Computed values

Q: What does the RPA on formation and cohesion (on r2SCAN's orbitals) give for CaSc2O3 (space group P-3m1)?
A: The E_f (RPA) is -3.07 eV per atom and the cohesive energy in the random-phase approximation is 5.87 eV per atom.

Task: estimate the DFT (r2SCAN) result for TbMn2Al2C (space group P4/mmm) (remark: 4f moments left out).
Answer: largest atom-resolved magnetic moment 2.60 Bohr magnetons, magnetization 0.00 T, unsigned degree of spin polarisation at E_F 0.00 % and energy of the lowest non-ferromagnetic order relative to the ferromagnetic state -16.3 meV per magnetic atom

Q: What does DFT (r2SCAN) give for the (0001) MnGe surface (space group P6/mmm)?
A: The specific surface energy is 1.47 J/m2.

Q: What does hybrid DFT (HSE06) give for LaOsO4 (space group Cmc2_1)?
A: The calculated E_g (direct) is 2.28 eV, the ρ_calc is 8.37 g cm⁻³ and the energy relative to competing phases is -28 meV/atom.